tetragonal strontium palladium zinc phosphide (Sr2Pd4ZnP3) (space group P-4m2, No. 115), substitutional cadmium on the palladium site (CdPd) (site 1 of 3), 1 in every 16 substituted; MACE-MPA-0 (machine-learned potential); ΔE_sub 0.87 eV
MgTi2Sn (space group P4/mmm), In substituting for Mg, 1 in 8; r2SCAN; ΔE_sub -0.37 eV
trigonal Sn3Pb3SSe5 (space group P3m1, No. 156), substitutional antimony on the tin site (SbSn) (site 2 of 3), 1 in every 12 substituted; PET-OMat-S (machine-learned potential); ΔE_sub 0.72 eV
tetragonal magnesium cadmium telluride (MgCd5Te6) (space group P-4m2, No. 115), substitutional antimony on the tellurium site (SbTe) (site 1 of 3), 1 in every 12 substituted; SevenNet-l3i5 (machine-learned potential); ΔE_sub 0.99 eV
trigonal scandium titanium boride (Sc2TiB6) (space group P-31m, No. 162), substitutional lutetium on the scandium site (LuSc), 1 in every 12 substituted; MS0 (remark: doubtful: it includes the strain energy of another functional's geometry); ΔE_sub 0.63 eV
cubic zirconium cobalt germanide (Zr4Co7Ge6) (space group Im-3m, No. 229), substitutional antimony on the germanium site (SbGe), 1 in every 12 substituted; AM05 (remark: doubtful: it includes the strain energy of another functional's geometry); ΔE_sub 1.06 eV
LaCo5P3 (space group Cmcm), Cl substituting for P (6-fold site), 1 in 12; optPBE-vdW; ΔE_sub 2.67 eV
enargite-type Cu3SbS4, substitutional niobium on the antimony site (NbSb), 1 in every 4 substituted; PBEsol; ΔE_sub -2.30 eV
tetragonal Ti2CuSn intermetallic (space group P4/mmm, No. 123), substitutional gold on the copper site (AuCu), 1 in every 8 substituted; HSE06; ΔE_sub -0.56 eV
orthorhombic indium gallium aluminum arsenide (In4GaAlAs6) (space group C222, No. 21), substitutional cadmium on the indium site (CdIn) (site 1 of 2), 1 in every 8 substituted; PBEsol (remark: doubtful: it relaxed to a cell whose proportions differ from the given one's by over 8%); ΔE_sub 0.75 eV
orthorhombic cadmium zinc sulfide (CdZn2S3) (space group Imm2, No. 44), substitutional silver on the cadmium site (AgCd), 1 in every 5 substituted; LDA (remark: doubtful: it includes the strain energy of another functional's geometry); ΔE_sub 1.84 eV
monoclinic Ta3Si5C8 (space group Pm, No. 6), substitutional indium on the silicon site (InSi) (site 3 of 5), 1 in every 10 substituted; PET-MAD-S 1.6 (machine-learned potential); ΔE_sub 1.82 eV
stannite Cu2ZnGeS4 (space group I-42m), Ir substituting for Cu, 1 in 8; rMS-RPBEl (remark: doubtful: it includes the strain energy of another functional's geometry); ΔE_sub 2.95 eV
triclinic Bi3Sb3S4Te5 (space group P1, No. 1), substitutional silicon on the bismuth site (SiBi) (next to 3 S and 3 Te), 1 in every 6 substituted; LDA (remark: doubtful: it includes the strain energy of another functional's geometry); ΔE_sub 0.68 eV
SrAg6As2 (space group P4/mmm), In substituting for Ag (site 1 of 3), 1 in 24; PBEsol; ΔE_sub -0.42 eV
β-TiAl2O5, substitutional antimony on the titanium site (SbTi), 1 in every 6 substituted; HSE06 (remark: doubtful: it includes the strain energy of another functional's geometry); ΔE_sub 7.59 eV
α-GeTe, substitutional titanium on the germanium site (TiGe), 1 in every 16 substituted; HSE06 (remark: doubtful: it includes the strain energy of another functional's geometry); ΔE_sub -1.25 eV
orthorhombic La5Ge2Te (space group Fmmm, No. 69), substitutional tin on the germanium site (SnGe) (site 2 of 2), 1 in every 8 substituted; MACE-MPA-0 (machine-learned potential); ΔE_sub 0.26 eV
rhombohedral Ni2ScAsO6 (space group R3, No. 146), substitutional cadmium on the scandium site (CdSc), 1 in every 4 substituted; PBEsol; ΔE_sub 6.49 eV
cubic Li4HF3 (space group Pm-3m, No. 221), substitutional oxygen on the fluorine site (OF), 1 in every 12 substituted; LDA (remark: doubtful: it includes the strain energy of another functional's geometry); ΔE_sub 3.92 eV
tetragonal Mg4Sc5Au intermetallic (space group P4/mmm, No. 123), substitutional silver on the magnesium site (AgMg) (8-fold site), 1 in every 16 substituted; r2SCAN; ΔE_sub -0.30 eV
orthorhombic thallium phosphide (TlP5) (space group Pmc21, No. 26), substitutional selenium on the phosphorus site (SeP) (site 4 of 8), 1 in every 20 substituted; HSE06; ΔE_sub 0.37 eV
tetragonal In4Sb3Se (space group I-42m, No. 121), substitutional bismuth on the antimony site (BiSb) (site 2 of 2), 1 in every 12 substituted; MS-PBEl (remark: doubtful: it includes the strain energy of another functional's geometry); ΔE_sub 0.19 eV
NiAs-type TiSe, substitutional lead on the titanium site (PbTi), 1 in every 18 substituted; PBEsol; ΔE_sub 4.13 eV